PBE gives Pb2SeS [P4/mmm] (remark: doubtful: the cell and its end members may not have kept one structure) an energy of mixing from PbS and PbSe in the Fm-3m structure of 12.63 meV/atom.